DFT results

At the PET-MAD-S 1.6 (machine-learned potential) level, W3MoGeSi7 in Cm (-1.2% biaxial strain in the (001) plane) shows an E_strain of 5.655 meV per atom and a ⟨σ_∥⟩ (tension positive) of -5.725 GPa.